When antipolar orthorhombic (Pbca) HfO2 with Ga on 9.38% of the cation sites and P on 9.38% of the cation sites (stress-free, one quasi-random Hf26Ga3P3O64 cell) is calculated with r²SCAN (remark: not checked against measurements), the energy above the monoclinic phase is 180.1 meV per formula unit.

When the band of the Al-Cl stretch of Cl bonded to Al and Ir (one mode per cell) at the reacting site after the step AlCl3 → AlCl2* + Cl* on clean Ir(111) surface (1.0 nm² cell) is calculated with PBEsol (remark: such values missed their lab check in r2SCAN+rVV10; the product may have lower forms), the vibrational frequency in the harmonic approximation is 366 1/cm.

We ran optB88-vdW//rev-vdW-DF2 on SiH4* → SiH3* + H* on Ru/Si-terminated RuSi(110) (CsCl-type) with 14.4 Si per nm² already adsorbed (0.97 nm² cell) (remark: not checked against measurements; the surface itself rearranges) and found that its ΔE of reaction with adsorbates at infinite separation is -0.56 eV.

We ran PBEsol on S diffusion along the coincidence interface of Rh(111) with N-terminated WC-type TaN(0001) (matched at 16:13 surface cells, rotated by 13.9°, TaN strained by 1.5% and 1.5%) (remark: the same calculation in r2SCAN missed its lab check; an idealized interface) and found that its diffusion activation energy along [-101], including any defect formation is 2.08 eV, its diffusion activation energy along [1-21], including any defect formation is 2.08 eV, its activation energy in the easiest direction minus the bulk value is -0.42 eV and its difference between grain-boundary and bulk activation energies plus segregation energy (lowest-barrier direction) is -1.66 eV.

When the recoil ejection of Cu from the surface of initially bare Cu(110), then modified (added Cl: 8.4 per nm²) (kick along the outward normal to the Cu atom, which has 7 Cu-Cu and 2 Cu-Cl bonds to the surface and lies 1.82 Å below the highest atom, 0.72 nm² cell at 0 K) is calculated with r²SCAN, the mean length of the Cu-Cu bonds anchoring it to the surface, before the kick is 2.53 Å, the average Cu-Cl bond length to the surface before the kick is 2.33 Å, the Bader effective charge of the struck copper atom before momentum transfer is 0.30 e, the mean partial charge from Bader analysis on the chlorine attached to it before momentum transfer is -0.51 e and the mean partial charge from Bader analysis on the copper attached to it before momentum transfer is 0.12 e.

When a Cl atom (in Cl4Ta; bonded to Ta, and to 2 Ta of the surface; one of 2 alike) of the adsorbed product of the step TaCl5 → TaCl4* + Cl* on clean Ta(110) surface (coverage 0.81 per nm²) is calculated with PBEsol ΔSCF on r2SCAN+rVV10 geometries (remark: not checked against measurements; the product may have lower forms), the ΔE_B(Cl 2p3/2) + Φ(adsorbate-free surface), relative to the average over 5 Cl bonded to Ta in gaseous TaCl5 is -1.35 eV.

We ran LAK on r2SCAN geometries on an O atom (bonded to 1 In and 2 Ga; 3.17 Å from the defect) at an O vacancy (charge +2; the missing O was bonded to 3 Ga; nearest metals Ga at 2.2 Å, Ga at 2.6 Å, Ga at 2.9 Å, Ga at 3.1 Å and Ga at 3.1 Å) in amorphous In-Ga oxide (In:Ga = 1:5) (remark: such values missed their lab check; a learned potential made the glass) and found that its NQCC C_Q for ¹⁷O is 5.66 MHz.

When Sn(NMe2)4 adsorbed on fluorinated rutile SnO2(110), with 4.7 terminal F and 4.7 bridging F per nm² (coverage 0.78 per nm², reacted: its Sn on 2 F, rearranged, and in the adsorbate 1 Sn-N bond opened and 1 N-N bond formed) is calculated with r2SCAN+rVV10 (remark: not checked against measurements; electrons probably enter the slab's conduction band, so it's sensitive to the cell and method; depends on the slab's thickness; other products may be lower), the E_ads for reactive adsorption from the gas phase (negative if exothermic) is -2.17 eV.

When a gallium-on-antimony antisite (Ga_Sb) in zinc-blende gallium antimonide (space group F-43m) (in its lowest form at each charge) is calculated with HSE06 (remark: the spin is unsure; not checked against measurements), the biaxial strain coefficient of the formation energy, (001) plane, tensile strain positive, charge state q = 0 is 2 meV/%, the strain derivative of the defect formation energy for uniaxial stress along [110] (tensile strain positive), charge state 0, minimum over defect orientations is -21 meV/% and the highest slope of formation energy vs. tensile strain among defect orientations, uniaxial stress along [110], charge 0 is 23 meV/%.

We ran HSE06 on r2SCAN geometries on a Zn atom (bonded to 4 O; 2.56 Å from the defect) at interstitial H (charge -1; as a hydroxyl; nearest metals Zn at 2.6 Å, Zn at 2.6 Å, In at 2.6 Å, In at 2.6 Å and Ga at 2.7 Å) in amorphous InGaZnO_x (In/Ga/Zn molar ratio 5/1/3) (remark: such values missed their lab check; a learned potential made the glass; metals trap two of the electrons, and in HSE06 such forms are almost never as stable as charge +1; includes a lasting rearrangement of the glass) and found that its ⁶⁷Zn quadrupolar coupling constant C_Q is -19.9 MHz.

When one impact of a neutral 5 eV H atom on Si0.5Ge0.5(100)-2×1 passivated with one chlorine atom per dimer atom (incident along the normal, on a line that passes 0.53 Å from Cl 2.0 Å above the top and 1.22 Å from Ge at the top, slab at 0 K, at the moment of the greatest force on the projectile) is calculated with RPBE on r2SCAN geometries (remark: not checked against measurements; one trajectory, not a mean), the relative potential energy (reference: substrate at rest, projectile far from the surface) is 3.53 eV.

We ran HSE06 on gallium-site zinc adjacent to gallium-site boron (Zn_Ga–B_Ga) in hexagonal gallium nitride (charge 0, spin 1/2, about C1 symmetry, nucleus: Ga with 4 N at 1.94 to 1.96 Å, 3.5 Å from the atom with the most spin) and found that its ⁶⁹Ga quadrupolar coupling constant C_Q is 3.72 MHz, its asymmetry of the EFG tensor is 0.68, its spin density integrated over the atom's Voronoi cell is -0.002 electrons, its N_s↑ − N_s↓ in the atom's PAW sphere is -0.001 electrons and its local p-channel spin population (PAW-sphere projection) is -0.001 electrons.

When dysprosium-site scandium (Sc_Dy) in C-type dysprosium oxide (on the 8a site with 6 O neighbours at a mean 2.28 Å) is calculated with HSE06, the shortest Sc–O separation, defect charge 0 is 2.15 Å and the magnitude of the Sc displacement from its lattice site for defect charge 0 is 0.00 Å.

We ran G0W0@ωB97X-D3(BJ)//ωB97X-D3(BJ) on gaseous Ge(NMe2)4 (name: tetrakis(dimethylamino)germane) (remark: not checked against measurements) and found that its binding energy of occupied level 16, counted from the highest, with levels of like energy grouped is 21.0 eV, its binding energy of occupied level 17, counted from the highest, with levels of like energy grouped is 22.7 eV, its binding energy of occupied level 18, counted from the highest, with levels of like energy grouped is 27.2 eV and its binding energy of occupied level 19, counted from the highest, with levels of like energy grouped is 27.9 eV.

When the conversion of adsorbed HCOOH to adsorbed COOH plus adsorbed hydrogen on Ru(10-15) covered beforehand by 1.2 DMBD per nm² (1.69 nm² cell, dmbd: 2,3-dimethylbutadiene) is calculated with optB88-vdW//rev-vdW-DF2 (remark: not checked against measurements; an adsorbed state may be short-lived), the ΔE of reaction with adsorbates at infinite separation is -0.61 eV.

We ran RPBE ΔSCF on r2SCAN+rVV10 geometries on a Si atom (bonded to C and 3 Cl) of intact adsorbed Si(nPr)Cl3 on clean W(110) surface (coverage 0.88 per nm²) (remark: not checked against measurements; at best metastable, as a reacted form is lower) and found that its core-level Si 2p3/2 binding-energy shift (relative to Si bonded to C and 3 Cl in gaseous Si(nPr)Cl3, after adding the adsorbate-free surface's work function) is -1.39 eV.

We ran HSE06 on r2SCAN geometries on a Ga atom (bonded to 4 O; 2.97 Å from the defect) at an O vacancy holding one H (charge +1; as H on metal; the missing O was bonded to 2 Ga and 1 Zn; nearest metals Ga at 2.1 Å, Zn at 2.3 Å, Ga at 2.4 Å, Ga at 3.0 Å and Zn at 3.2 Å) in amorphous ternary oxide containing gallium and zinc in a mole ratio of 1 to 2 (remark: such values missed their lab check; a learned potential made the glass; includes a lasting rearrangement of the glass) and found that its ⁷¹Ga NMR quadrupolar coupling parameter C_Q is 7.7 MHz.

We ran r2SCAN with a full core hole on an O atom (neighbours Zn at 1.96 Å (which has 4 O), Zn at 2.05 Å (4 O), In at 2.22 Å (6 O), In at 2.24 Å (5 O)) in amorphous In-Zn oxide (In:Zn = 1:2) (defect-free, quenched sample 1, 1 eV broadening, energy scale calibrated to ZnO's measured peak) (remark: not checked against measurements; a learned potential made the glass) and found that its O K-edge XAS peak cross-section (1st of 2 peaks) is 0.82 Mb and its X-ray absorption cross-section σ at the 2nd of 2 O K-edge peaks is 0.89 Mb.

We ran r²SCAN on an O vacancy holding one H (charge 0; as H on metal; the missing O was bonded to 1 In, 1 Ga and 1 Zn; nearest metals Ga at 1.9 Å, Zn at 2.0 Å, In at 2.1 Å, In at 3.2 Å and In at 3.2 Å) in amorphous InGaZnO_x (In/Ga/Zn molar ratio 2/3/1) (remark: not checked against measurements; a learned potential made the glass; it may ionize in a larger cell; this form is never the stable one in HSE06) and found that its second-moment width √M_2 of the full In, Ga and H ESR hyperfine envelope is 787.2 mT, its standard deviation of the full EPR spectrum due to In, Ga and H hyperfine splittings excluding the largest-contributing nucleus is 27.8 mT and its spin participation number divided by the number of atoms in the cell (N ≈ 170) is 0.027.

When the recoil ejection of Al from the surface of clean Al(110) surface (kick along the outward normal to the Al atom, which has 11 Al-Al bonds to the surface and lies 1.28 Å below the highest atom, 0.90 nm² cell at 0 K, one trajectory after a recoil of 5.462 eV) is calculated with r2SCAN molecular dynamics, the restoring force on Al at 65.33 fs is 1.23 eV/Å, the restoring force on Al at 75.57 fs is 1.27 eV/Å, the restoring force on Al at 89.58 fs is 1.18 eV/Å, the restoring force on Al at 106.39 fs is 0.99 eV/Å and the restoring force on Al at 123.64 fs is 0.75 eV/Å.

We ran r2SCAN+rVV10 on the Pt monomer on monolayer MoSe2 (remark: this method missed its lab check on barriers) and found that its lowest hopping diffusion barrier is 0.676 eV.

When O_i near the a-Al2O3/a-InGaZnO4 interface (0.9 Å into the amorphous Al2O3 from interface 2, bonded to 2 O at charge +2, bonded to 3 Al at charge -2) is calculated with r²SCAN (remark: one site in one model; the glass itself may hold the carrier; not converged with the cell's size; its depth differs with its charge; the same calculation in HSE06 missed its lab check), the ε(+1/0) − E_VBM, a-InGaZnO4 is 0.47 eV.

When the band of the N-H stretch of hydrogen-bonded NH2 bonded to Hf and Si (the lower in wavenumber of 2 such; one mode per cell) at the reacting site before the step N-H* + N-Hf(NH2)3* → (N)2Hf(NH2)2* + NH3 (earlier: HfCl4 binds at N-H and loses Cl as HCl, then NH3 replaces the grafted group's Cl with NH2, releasing HCl (three times)) on β-phase Si3N4 (0001) surface with areal densities of 6.0 NH2/nm² and 6.0 NH/nm² (1.5 nm² cell) is calculated with r2SCAN+rVV10, the bond length averaged over the stretching bonds is 1.030 Å, the axial component of the bond's Cartesian interatomic force constant is 34.6 eV/Å² and the H-bond length d(H···N) is 2.08 Å.

When tantalum at an interstitial site (Ta_i) in alpha-alumina (space group R-3c) (charge +1, spin 1, about S6 symmetry, nucleus: Ta with 6 O at 2.15 Å and 2 Al at 2.30 Å, part of the defect and with the most spin) is calculated with r2SCAN on HSE06 geometries (remark: transition-metal guests' couplings missed their lab check; the orbital term is left out, and may be large; the isotropic part lacks core polarization; in a test radical the isotropic part was over 25% off the all-electron value), the tantalum-181 axial hyperfine constant (A∥ − a)/2 is -13.7 MHz.